First-principles data

Calculations on a vacancy on the O sublattice in YAG (Y<sub>3</sub>Al<sub>5</sub>O<sub>12</sub>) [Ia-3d, No. 230] with the study of a defect in DD-RSH-CAM (with r2SCAN's lattice and size correction) yield a depth of the deepest CTL from the closest band edge (DD-RSH-CAM functional) of 3.25 eV and an anion vacancy donor level below the conduction band minimum (DD-RSH-CAM) of 2.94 eV.